Simulation summary

clean Ru(0001) vs. SiOCH modelled as methylated a-SiO2 with 2.8 Si-CH3/nm² and 1.4 OH/nm², initial uptake of (2,4-dimethylpentadienyl)(ethylcyclopentadienyl)ruthenium after the inhibitor acetylacetone (enol) (100 Pa; a full layer wherever it stays), precursor partial pressure 10 Pa; transition-state theory on r2SCAN+rVV10 (no better than guessing on published processes) (remark: this method missed its lab check on sticking probabilities; first steps on ideal surfaces, not a film's selectivity; one patch of a glass that a learned potential made; the limits are for a further step that takes 1 s or no time; the slab may have a lower form; this approach missed its lab check on selectivity; uptake on Ru(0001) may be too high; uptake on SiOCH may be too low); lower estimate of log10 of the relative uptake rate, Ru(0001) vs. SiOCH, at T = 150 °C: -0.9; upper limit of log10 of the uptake rate on Ru(0001) over that on SiOCH at 150 °C: 0.6